Computed values

compound & space group & functional & calculated energy gap [eV] & experimental value \\
\hline
BaCaGa₄O₈ & Imm2 & hybrid DFT (HSE06) & 4.93 & - \\
CsZn₄P₃ & P4/mmm & HSEsol & 0.79 & - \\
LiCu₃O₂ & Ibam & hybrid DFT (HSE06) & 1.89 & - \\
YAsSe & Pnma & DFT (r2SCAN) & 0.00 & - \\
HfTa₃Te₂ & P4mm & r2SCAN+rVV10 & 0.00 & - \\
W₃Os₅ & P6₃/mmc & DFT-PBE & 0.00 & - \\
PbSnTe₂ & R3̄m & hybrid DFT (HSE06) & 0.71 & - \\
Ra₂MgTeO₆ & P6₃mc & DFT (r2SCAN) & 3.34 & - \\
CuScW₂O₈ & P1 & DFT (r2SCAN) & 1.13 & - \\
LiBaBO3 & P21/c & DFT (r2SCAN) & 5.05 & - \\
Na₇LiGe₂O₈ & P1 & hybrid DFT (HSE06) & 4.70 & - \\
GdNiZn & Pnma & DFT-PBE & 0.00 & - \\
Sr₃B₄O₆F₆ & C2 & hybrid DFT (HSE06) & 7.93 & - \\
Li3CuO3 & P42/mnm & r2SCANh & 2.64 & Li3CuO3 (phase not stated): band gap 0.88 eV (298 K, n-type) \\
cubic perovskite KMgCl₃ & - & r2SCAN0 & 7.19 & - \\
Tl₂Sn₂Te₃ & I2₁3 & hybrid DFT (HSE06) & 0.77 & - \\